BaNb2O6 (C2/m) was studied in PBEsol, where its heat of formation equals -2.90 eV per atom.
Within PET-OMat-S (machine-learned potential), InLuSe2 (R3m) is found to have a heat of formation of -1.27 eV per atom.
Al5Ti2Zr (I4/mmm) was studied in r2SCAN, where its heat of formation equals -0.52 eV per atom.
Within optB86b-vdW, Al3IrPt2 (Cmmm) is found to have a heat of formation of -0.91 eV per atom.
Within rSCAN, MoNbTa2 (F-43m) is found to have a heat of formation of -0.05 eV per atom.
SnGeSi8 (R3m) was studied in BLYP (remark: doubtful: it includes the strain energy of another functional's geometry), where its heat of formation equals 0.11 eV per atom.
CGe2Sn5 (Pmm2) was studied in r2SCAN, where its heat of formation equals 0.42 eV per atom.
HfTe (Pnma) was studied in r2SCAN, where its heat of formation equals -0.76 eV per atom.